r2SCAN+rVV10 gives the (211) surface of Li2BeI4 (I-42m) a surface energy of 0.21 J/m2.
DFT (r2SCAN) gives the (210) AlV₆Ge surface (Pm3̄) a surface energy of 2.30 J/m2.
DFT (r2SCAN) gives the (332) surface of V2B (I4/mcm) a surface energy of 3.61 J/m2.
DFT (r2SCAN) gives the (112̄3) In₄HgP₄S surface (R3m) a surface energy of 0.70 J/m2.
DFT (r2SCAN) predicts that the (101̄3) Pd₂GdCaAs₂ surface (P6₃/mmc) has a surface energy of 1.10 J/m2.
DFT (r2SCAN) predicts that the (211) Heusler FeRu₂Si surface has a surface energy of 2.78 J/m2.
r2SCAN+rVV10 predicts that the (102) ottemannite ditin trisulfide surface has a surface energy of 0.31 J/m2.
r2SCAN+rVV10 predicts that the (112̄0) Zn₄HgS₅ surface (R3m) has a surface energy of 0.55 J/m2.
DFT (r2SCAN) predicts that the (111) PdIrB surface (Fdd2) has a surface energy of 1.99 J/m2.
r2SCAN+rVV10 gives the (116) SnGa₂Te surface (I4̄2d) a surface energy of 0.65 J/m2.
r2SCAN+rVV10 predicts that the (001) Ni₇Ta₃ surface (P1̄) (ISPIN = 1) has a surface energy of 3.10 J/m2.
r2SCAN+rVV10 predicts that the (010) In₂NiCa surface (Cmcm) (ISPIN = 1) has a surface energy of 0.93 J/m2.
DFT (r2SCAN) gives the (112̄1) InFe₃Ge₂ surface (P6/mmm) a surface energy of 1.42 J/m2.
DFT (r2SCAN) gives the (010) Al₂Mo₃Si₄ surface (C2) a surface energy of 2.30 J/m2.
r2SCAN+rVV10 predicts that the (4-1-31) surface of Cs6HgO2 (P-31m) has a surface energy of 0.20 J/m2.
DFT (r2SCAN) predicts that the (221) surface of Sc2MgSi2 (P4/mbm) has a surface energy of 1.53 J/m2.
DFT (r2SCAN) predicts that the (001) InTl₂ surface (Cmmm) (alt. termination) (remark: perhaps lowered by a distortion) has a surface energy of 0.38 J/m2.
DFT (r2SCAN) predicts that the (112) surface of ScNiCu (Pnma) (no spin) has a surface energy of 1.63 J/m2.
DFT (r2SCAN) predicts that the (100) B2 AlY surface has a surface energy of 1.44 J/m2.
DFT (r2SCAN) predicts that the (001) surface of Cs2In7Sb (P-4m2) has a surface energy of 0.42 J/m2.
r2SCAN+rVV10 gives the (110) RhBiS surface (P2₁3) a surface energy of 1.30 J/m2.
DFT (r2SCAN) gives the (010) AlMn₅ surface (Cmmm) a surface energy of 1.90 J/m2.
DFT (r2SCAN) predicts that the (110) NbRbTeO₆ surface (Imma) has a surface energy of 1.09 J/m2.
r2SCAN+rVV10 gives the (101̄1) Zr₆CN₃ surface (R3) a surface energy of 2.52 J/m2.